Task: estimate the TM result for MgAuZn2 (100) (I-4m2, #119) (12.2 Å film) (remark: doubtful: it includes the strain energy of another functional's geometry).
Answer: surface energy γ 1.26 J m-2

Q: What does DFT (PBEsol) give for the (001) surface of MgFe4Sn6 (I-42m) (9.5 Å film)?
A: The surface energy γ is 1.12 J m-2.

Task: estimate the BLYP result for NbNiAl2 (110) (P4/mmm, #123) (6.0 Å film) (remark: doubtful: it includes the strain energy of another functional's geometry).
Answer: surface energy γ 1.20 J m-2

Q: What does r2SCAN+SOC give for SrRhAs (001) (P2_13, #198) (13.0 Å film)?
A: The surface energy γ is 1.06 J m-2.

Q: What does DFT (PBEsol) give for MgSiPAs (010) (Cc, #9) (12.4 Å film)?
A: The surface energy γ is 0.80 J m-2.

Q: What does HSE06 hybrid DFT give for Au2ZnAl2 (010) (Pmmn, #59) (10.8 Å film) (remark: doubtful: it includes the strain energy of another functional's geometry)?
A: The surface energy γ is 1.03 J m-2.

Task: estimate the r2SCAN+SOC result for LaPdSn (001) (Pnma, #62) (4.0 Å film) (remark: doubtful: it includes the strain energy of another functional's geometry).
Answer: surface energy γ 1.10 J m-2

Q: What does DFT (PBEsol) give for La2ScInO6 (010) (P2_1/c, #14) (8.5 Å film)?
A: The surface energy γ is 1.19 J m-2.

Task: estimate the vdW-DF-cx result for FeRh2In (110) (Fm-3m, #225) (6.5 Å film) (remark: doubtful: it includes the strain energy of another functional's geometry).
Answer: surface energy γ 1.95 J m-2

Q: What does SOGGA give for the (11-20) surface of Sc2C (P-3m1) (8.2 Å film) (remark: doubtful: it includes the strain energy of another functional's geometry)?
A: The surface energy γ is 1.77 J m-2.

Task: estimate the r2SCAN meta-GGA result for TaNbMoCr (110) (F-43m, #216) (6.6 Å film).
Answer: surface energy γ 2.59 J m-2

Q: What does r2SCAN+D3(BJ)-ATM give for HC2N3 (110) (Cmc2_1, #36) (3.9 Å film)?
A: The surface energy γ is 0.43 J m-2.

Q: What does r2SCAN meta-GGA give for CuZrF6 (100) (C2/m, #12) (8.6 Å film)?
A: The surface energy γ is 0.69 J m-2.

Q: What does DFT (PBEsol) give for PdAu3In2 (100) (C2/m, #12) (11.9 Å film)?
A: The surface energy γ is 1.12 J m-2.

Task: estimate the r2SCAN+SOC result for the (101) surface of V6Ga2C (I4/mmm) (13.2 Å film) (remark: doubtful: it includes the strain energy of another functional's geometry).
Answer: surface energy γ 2.43 J m-2

Task: estimate the DFT (PBEsol) result for HfNi2B2 (100) (I4/mmm, #139) (8.5 Å film).
Answer: surface energy γ 3.38 J m-2